Simulation summary

ZnCl<sub>2</sub>/PtS<sub>2</sub> bilayer with CdI<sub>2</sub>-type ZnCl<sub>2</sub> over PtS<sub>2</sub>, antiparallel, in AbC BaC stacking, sites lettered from the bottom, anions in capitals, strained to a common lattice; rev-vdW-DF2 (remark: not checked against measurements); energy referenced to the AbC AcB stacking order 0.58 meV per unit cell; perpendicular distance between facing atomic planes of neighbouring layers 3.071 Å; dipole potential step (upper vacuum relative to lower vacuum) 133.2 mV; ω<sub>shear</sub> (rigid layers) 16.2 cm⁻¹; out-of-plane rigid-layer mode frequency 32.4 cm⁻¹
PtSSe (Se-Pt-S from the bottom) on ZrS<sub>2</sub> bilayer midway between AbC AcB and AbC BaC stacking, sites lettered from the bottom, anions in capitals, strained to a common lattice; optB86b-vdW (remark: not checked against measurements; sensitive to the choice of valence shells); energy referenced to the AbC AcB stacking order 22.15 meV per unit cell; perpendicular distance between facing atomic planes of neighbouring layers 3.116 Å
antiparallel MgCl<sub>2</sub> bilayer at a fractional shift of 1/6 along the long cell diagonal from AbC CbA stacking (upper layer shifted), sites lettered from the bottom, anions in capitals, AbC AcB is at 1/3; r²SCAN+rVV10 (remark: not checked against measurements); energy referenced to the AbC AcB stacking order 29.03 meV per unit cell; perpendicular distance between facing atomic planes of neighbouring layers 3.457 Å; dipole potential step (upper vacuum relative to lower vacuum) -2.1 mV
SnSSe-on-HfSe<sub>2</sub> bilayer, AbC CbA stacked, with the SnSSe layer ordered S-Sn-Se upward, sites lettered from the bottom, anions in capitals, strained to a common lattice; LDA (remark: not checked against measurements; rough, as the gap is nearly or fully closed); energy referenced to the AbC AcB stacking order 77.41 meV per unit cell; perpendicular distance between facing atomic planes of neighbouring layers 3.535 Å; dipole potential step (upper vacuum relative to lower vacuum) 252.8 mV
ZrSSe-over-ZrSe<sub>2</sub> heterostructure (S-Zr-Se upward) with a top-layer displacement of 1/6 along the long cell diagonal relative to AbC CbA stacking, sites lettered from the bottom, anions in capitals, strained to a common lattice, AbC AcB is at 1/3; r²SCAN+rVV10 (remark: not checked against measurements); energy referenced to the AbC AcB stacking order 39.08 meV per unit cell; perpendicular distance between facing atomic planes of neighbouring layers 3.406 Å; dipole potential step (upper vacuum relative to lower vacuum) -77.6 mV
HfSSe (Se-Hf-S from the bottom) on HfS<sub>2</sub> bilayer midway between AbC AcB and AbC BaC stacking, sites lettered from the bottom, anions in capitals, strained to a common lattice; r²SCAN+rVV10 (remark: not checked against measurements); energy referenced to the AbC AcB stacking order 13.25 meV per unit cell; perpendicular distance between facing atomic planes of neighbouring layers 3.238 Å; dipole potential step (upper vacuum relative to lower vacuum) 34.5 mV
bilayer of SnSSe (Se-Sn-S from the bottom) on SnSSe (S-Sn-Se from the bottom) in AbC CbA stacking, sites lettered from the bottom, anions in capitals; r²SCAN+rVV10 (remark: not checked against measurements); energy referenced to the AbC AcB stacking order 78.18 meV per unit cell; perpendicular distance between facing atomic planes of neighbouring layers 3.907 Å
SnSSe-on-ZrSe<sub>2</sub> bilayer, AbC CbA stacked, with the SnSSe layer ordered S-Sn-Se upward, sites lettered from the bottom, anions in capitals, strained to a common lattice; LDA (remark: not checked against measurements; rough, as the gap is nearly or fully closed); energy referenced to the AbC AcB stacking order 83.06 meV per unit cell; perpendicular distance between facing atomic planes of neighbouring layers 3.490 Å; dipole potential step (upper vacuum relative to lower vacuum) 276.6 mV
SnSSe (S/Sn/Se, bottom to top) atop monolayer SnSe<sub>2</sub>, AbC BaC stacking, sites lettered from the bottom, anions in capitals, strained to a common lattice; LDA (remark: not checked against measurements); energy referenced to the AbC AcB stacking order -9.29 meV per unit cell; perpendicular distance between facing atomic planes of neighbouring layers 2.656 Å; dipole potential step (upper vacuum relative to lower vacuum) 99.4 mV; ω<sub>shear</sub> (rigid layers) 23.4 cm⁻¹; out-of-plane rigid-layer mode frequency 31.2 cm⁻¹
antiparallel bilayer of CdI2-type ZnBr2 on HfSe2 with its upper layer shifted 7/12 of the cell's long diagonal from AbC CbA stacking, sites lettered from the bottom, anions in capitals, strained to a common lattice, AbC AcB is at 1/3; r²SCAN+rVV10 (remark: not checked against measurements); energy referenced to the AbC AcB stacking order 13.11 meV per unit cell; perpendicular distance between facing atomic planes of neighbouring layers 3.327 Å; dipole potential step (upper vacuum relative to lower vacuum) 64.8 mV
bilayer 1T-CaI<sub>2</sub> with antiparallel AbC–CbA stacking order, sites lettered from the bottom, anions in capitals; LDA (remark: not checked against measurements); energy referenced to the AbC AcB stacking order 60.48 meV per unit cell; perpendicular distance between facing atomic planes of neighbouring layers 4.048 Å